GGA-PBEsol predicts that In3CuAl3Ge2 [P-62m] has a reflectance at 589 nm of 82.67 %, a refractive index at 589 nm of 2.329, an extinction coefficient at 589 nm of 6.532, a refractive index at 193 nm of 0.289 and an extinction coefficient at 193 nm of 2.146.